Calculated properties

Formula  Space group  System  Method  Remark  Activation energy of diffusion at a fixed vacancy concentration [eV]
Nb4N3  I4/mmm  Sn migration by the vacancy mechanism, on Nb's site, paired with a vacancy of Nb  RPBE on r²SCAN geometries  the same calculation in r2SCAN missed its lab check  2.83
cubic rhodium aluminide  Pm-3m, No. 221  vacancy-mediated scandium diffusion, substitutional on the Al site, paired with V_Al  RPBE on r²SCAN geometries  the same calculation in r2SCAN missed its lab check  2.00
hexagonal vanadium mononitride  P-6m2, No. 187  vacancy-mediated nickel diffusion, on the V sublattice, in a pair with one V vacancy  r2SCAN  this method missed its lab check  1.64
Ti2N  P42/mnm  Pd migration by the vacancy mechanism, on Ti's site, paired with a vacancy of Ti  PBEsol on r²SCAN geometries  the same calculation in r2SCAN missed its lab check  1.76
cubic scandium trialuminide  Pm-3m, No. 221  vacancy-mediated rhenium diffusion, substitutional on the Al site, paired with V_Al  PBEsol on r²SCAN geometries  the same calculation in r2SCAN missed its lab check  2.33
orthorhombic titanium monosilicide  Pnma, No. 62  vacancy-mediated ruthenium diffusion, replacing titanium, paired with a titanium vacancy, with b < c < a  r2SCAN  this method missed its lab check  2.78
ScAl  Pm-3m  Zr migration by the vacancy mechanism, on Sc's site, paired with a vacancy of Sc  optB86b-vdW on r²SCAN geometries  the same calculation in r2SCAN missed its lab check; the whole cell distorts, so it may depend on the cell's size  1.49
Ti5Si3  P63/mcm  Ir migration by the vacancy mechanism, on Ti's site, paired with a vacancy of Ti  RPBE on r²SCAN geometries  the same calculation in r2SCAN missed its lab check  2.47
tetragonal niobium trialuminide  I4/mmm, No. 139  vacancy-mediated zirconium diffusion, substitutional on the Al site, paired with V_Al  r2SCAN  this method missed its lab check  1.30
MoSi2  I4/mmm  Ca migration by the vacancy mechanism, on Si's site, paired with a vacancy of Si  RPBE on r²SCAN geometries  the same calculation in r2SCAN missed its lab check; may not be converged with the cell's size  0.33
cubic trimolybdenum silicide  Pm-3n, No. 223  vacancy-mediated rhenium diffusion, substitutional on the Mo site, paired with V_Mo  optB86b-vdW on r²SCAN geometries  the same calculation in r2SCAN missed its lab check  2.72
orthorhombic dinickel silicide  Pnma, No. 62  vacancy-mediated palladium diffusion, substitutional on the Ni site, paired with a Ni vacancy, b < a < c setting  r2SCAN  this method missed its lab check  1.28
cubic ruthenium monosilicide  Pm-3m, No. 221  vacancy-mediated lanthanum diffusion, substitutional on the Si site, paired with V_Si  r2SCAN  this method missed its lab check  1.51
cubic hafnium monocarbide  Fm-3m, No. 225  vacancy-mediated rhenium diffusion, substitutional on the Hf site, paired with V_Hf  optB86b-vdW on r²SCAN geometries  the same calculation in r2SCAN missed its lab check; a lower path may be missing  4.16
trigonal ditantalum nitride  P-31m, No. 162  vacancy-mediated gallium diffusion, substitutional on the Ta site, paired with V_Ta  r2SCAN  this method missed its lab check  3.20
cubic ruthenium aluminide  Pm-3m, No. 221  vacancy-mediated vanadium diffusion, initial configuration V on Ru site plus V(Ru), ground-state pair has V shifted to the Al site  PBEsol on r²SCAN geometries  the same calculation in r2SCAN missed its lab check; an upper bound  1.66